## ordered HfS1.4Se0.6 (No. 8)
HISS results
calculated lowest direct bandgap: 2.059 eV
mh* (harmonic average over directions): 0.469 m_e

## AgPd5Sn3 (No. 193)
GGA-PBEsol results
remark: without LO-TO splitting
highest optical phonon frequency at Γ: 223 cm⁻¹

## BiCoLa3 (No. 140), (100) surface plane, 14.9-Å-thick slab
HSE results
remark: doubtful: it includes the strain energy of another functional's geometry
E_surf: 0.78 J/m2

## InY2Zn (No. 123), (110) surface plane, 5.1-Å-thick slab
DFT-LDA results
work function φ: 3.68 eV

## CdMg3S8Zn4 (No. 156), neutral Mg vacancy (site 2 of 3), vs. pure elements, 64 atoms/cell
r²SCAN results
ΔEf: 6.25 eV

## Ba3Mg4Zn4 (No. 121), La atom occupying a Ba lattice site, site fraction 1/9
vdW-DF-C09 results
electronic density of states near the Fermi level (within about 0.4 eV): 0.785 states/eV per atom

## ordered Si0.5Sn0.5 (No. 25), neutral O in an interstitial position, supercell size: 24 atoms, chemical potential limit: Si-rich
N12 results
ΔEf: -3.42 eV

## CO3Zr8 (No. 12), neutral Zr vacancy (site 2 of 3), 36-atom supercell
HSE results
electronic density of states near the Fermi level (within about 0.4 eV): 0.416 states/eV per atom

## O7SV4 (No. 8), pair in the far arrangement
r²SCAN results
electronic density of states near the Fermi level (within about 0.4 eV): 0.228 states/eV per atom
spin polarization near EF: 93.84 %
M_tot per cell: 8 μB
highest spin moment of any atom: 1.228 μB

## GeSi5 (No. 146), neutral Si vacancy (site 5 of 6), supercell size: 48 atoms, chemical potential limit: Si-rich
HSE results
remark: doubtful: it includes the strain energy of another functional's geometry
ΔEf: 4.16 eV

## L12 Ni3Sn (Pm-3m), Ag substituting for Sn, 1 in 8
r²SCAN results
ΔE_sub: 2.10 eV

## Al3Mn (No. 136), (100) surface plane, 6.2-Å-thick slab
r²SCAN results
calculated bandgap energy: 0.00 eV
lab value: bulk Al3Mn (phase not stated): band gap 0 eV (metallic, no gap)